Calculated properties

According to r2SCAN, Sc₂Fe₅AlB₂ [P4/mbm, No. 127] has a mean Bader charge on scandium atoms of 1.50 e, a mean Bader charge on iron atoms of -0.39 e, a mean Bader charge on aluminum atoms of 0.83 e and a mean Bader charge on boron atoms of -0.93 e.
At the r2SCAN level, Nb2RhGa [Pmmm] shows a closest Nb–Nb contact distance of 2.69 Å and a minimum rhodium–gallium bond distance d_min of 2.73 Å.
At the r2SCAN level, Nd(S2O7)(HSO4) [P21/c] (remark: 4f levels left out) shows a computed band gap of 6.25 eV.
According to r2SCAN, KZn4(BO3)3 [P2/c] has an O 2p PDOS per atom integrated over occupied states of 5.2 and a centroid of the occupied O 2p PDOS (E_VBM = 0) of -3.28 eV.